{"formula": "amorphous SiO₂ surface bearing 4.1 OH groups per nm²", "case": "reaction O-H* + Hf(NMe2)4 → O-Hf(NMe2)3* + HNMe2 (Hf(NMe2)4 = tetrakis(dimethylamido)hafnium) at a full inhibitor layer of trimethoxy(phenyl)silane (bound by SiPh(OMe)3 + H* → SiC8H11O2* + CH4O; 2.1 per nm²), less one molecule per cell,, 1.45 nm² supercell, gas pressure 10 Pa", "xc": "transition-state theory on ωB97M-V//r2SCAN+rVV10", "remark": "not checked against measurements; a higher saddle may lie on the way; an unconfirmed saddle; one patch of a glass that a learned potential made; the reference layer relaxed to a lower form; the slab has a lower form; with estimated vibrations", "Arrhenius activation energy of the reaction from the adsorbed state at 250 °C [eV]": 0.12, "lg(k/s⁻¹) for the reaction starting from the adsorbed state, 250 °C": 9.6, "log k_b (base 10, backward reaction, s⁻¹) at 250 °C": -2.2, "log10 of the reactive sticking coefficient at 250 °C": -0.2}